When Cu2SnPS4F in I-4 is calculated with r2SCAN+rVV10, the net spin moment is 0.00 Bohr magnetons per atom.